Simulation summary

rearranged form of amorphous HfO2 with F, then modified (O replaced by 2 F: 1.7 per nm²), recoil ejection of HfF from the surface, kick along the outward normal to the group HfF as a whole, which has 1 Hf-O and 6 Hf-F bonds to the surface and whose Hf lies 1.76 Å below the highest atom, 1.19 nm² cell at 0 K / r2SCAN molecular dynamics (remark: not checked against measurements; it probably comes clear as an ion, and the cost of making it neutral is counted; may be off, as the trajectory didn't conserve energy well; a learned potential made the glass) / kinetic energy left in the outward centre-of-mass motion of HfF₅ once free of the surface, estimated for a recoil of 16.27 eV 0.61 eV